DFT results

rVV10 run on AsScSeTe2 (R-3m) (remark: without LO-TO splitting) finished: maximum zone-center phonon frequency (no LO-TO splitting) = 235 cm⁻¹
r²SCAN run on NiAu4Cu (P4/mmm) finished: V/N = 15.3 Å³/atom
HISS+SOC run on Mg3MoAs4 (Pmn2_1) finished: frequency of the lowest Γ-point optical mode (negative values denote imaginary frequencies) = 41.13 cm⁻¹
PBEsol run on LuAuOS (Cmme) (remark: doubtful: the gap is so narrow that the bands may be crossed or inverted) finished: calculated energy band gap = 0.09 eV
r²SCAN run on SrTiPt2Ga (I-4m2) finished: frequency of the lowest Γ-point optical mode (negative values denote imaginary frequencies) = 95.01 cm⁻¹
HSE06 run on MgCuZn2 (P6_3/mmc) finished: DOS near E_F (about ±0.2 eV) = 0.194 states/eV per atom
PET-OMAD-S (machine-learned potential) run on Sc4CuAg3 (Im-3m) finished: bulk modulus B_0 = 87 GPa
HSE06 run on Ta4Pt (I4/m) finished: ΔE_f = -0.35 eV per atom
PBE0 run on InAl3P2As2 (Amm2), +2.4% uniaxial strain along [100] finished: calculated energy band gap = 2.69 eV
SOGGA run on HgTl2PbCl4 (C2/m) finished: electron effective mass = 0.34 m0
PET-OMAD-S+D3(BJ) (machine-learned potential) run on MgZn5Te6 (Pmm2) finished: bulk modulus B_0 = 51 GPa
r²SCAN+D4+SOC run on Cd2Si2PSbAs2 (C2), +1% uniaxial strain along [010] finished: strain energy E_s = 0.499 meV per atom, σ_uniaxial (tensile > 0) = 0.663 GPa
HISS run on AgIrS2 (P-3m1) finished: calculated direct band gap = 2.280 eV, harmonic mean of the directional hole effective masses = 0.449 m0, single-crystal elastic constant C11 = 203.0 GPa, single-crystal elastic constant C12 = 80.48 GPa, single-crystal elastic constant C13 = 76.90 GPa, single-crystal elastic constant C33 = 121.6 GPa
PBEsol run on Cu4Bi (I4/m) finished: calculated density = 10.54 g cm⁻³, mean NN distance = 2.572 Å, lattice parameter a = 6.290 Å, lattice constant c = 3.688 Å, avg. NN distance at the Bi site (12 neighbors) = 2.800 Å
MACE-MPA-0 (machine-learned potential) run on LiScSTe (P3m1) finished: Voigt–Reuss–Hill shear modulus = 19.12 GPa, isotropic Young's modulus in the Voigt–Reuss–Hill (VRH) scheme = 50.44 GPa, single-crystal elastic constant C11 = 83.28 GPa, single-crystal elastic constant C12 = 31.00 GPa, single-crystal elastic constant C13 = 27.94 GPa, single-crystal elastic constant C33 = 79.20 GPa
MACE-MPA-0 (machine-learned potential) run on AlCoF6 (R-3) finished: V/N = 13.0 Å³/atom